[RPBE] BaF2 (barium fluoride) (Fm-3m), cubic fluorite phase, [111] tensile loading, zero lateral and shear stresses (remark: the same calculation in r2SCAN missed its lab check): ideal tensile strength (first maximum of the true stress) = 3.25 GPa